r2SCAN+SOC predicts that BaNiGa₂ [No. 63] (+2.25% [001]/[010] shear strain) has a density of states within about 0.2 eV of the Fermi energy of 0.564 states/eV per atom.